Computed values

AlIn₂Sb₃ (P3m1), (11-20) surface, 9.1 Å thin film
functional: PBEsol
average nearest-neighbor distance ⟨dNN⟩: 2.732 Å
z_max − z_min of the slab's atomic positions: 7.625 Å
minimum distance between any two atoms: 2.646 Å

Al₂HgS₄ (P-42m), Cl dopant on a S site, 6.25% Cl doping
functional: PBE
theoretical widest DOS gap near the Fermi level EF: 1.136 eV
theoretical energy separation between the highest filled and lowest empty states: 0.000 eV